Calculated properties

r²SCAN+rVV10 gives tetragonal rutile tin dioxide a density of 6.95 g/cm^3 and an E_coh of 5.01 eV per atom. In the lab, it shows a density of 6.95 g/cm³ (cassiterite, single crystal) and a cohesive energy of 330 kcal/mol (rutile). r2SCAN predicts that Al₅Mn₆Ti (Immm) has a maximum local magnetic moment of 2.24 μ_B and a volume magnetization μ_0M of 0.83 T. r2SCAN predicts that the (100) surface of Ta (Im-3m) has an E_surf of 2.67 J m-2. Experiment gives Ta (Im-3m) a mean surface energy of 2.5 J/m² (solid-vapor, at the melting point). r2SCAN gives Ta₃ZrN₆ (P2₁/m) a net spin moment of 0.00 μB/atom. r2SCAN predicts that ZrSi2 (Cmcm) has an E_form of -0.66 eV per atom. Measurements on it find a formation enthalpy of -159 kJ/mol, or -0.549 eV/atom (C49, 298 K). r2SCAN predicts that CuCeSi (P6₃/mmc) has a density of 6.26 g/cm^3, a decomposition energy (negative if stable) of -50 meV atom⁻¹, an E_coh of 4.81 eV per atom and a total DOS at the Fermi energy of 0.60 per eV per atom. diffusion Monte Carlo on cohesion (with LDA's fixed nodes, against r²SCAN) gives Na₄Al₃Si₃O₁₃CN (Ccc2) a cohesive energy correction ΔE_coh from diffusion quantum Monte Carlo of 0.02 eV per atom. r2SCAN gives a (221)-oriented Ni₃Co₂Th surface (Cmmm) an E_surf of 2.05 J m-2.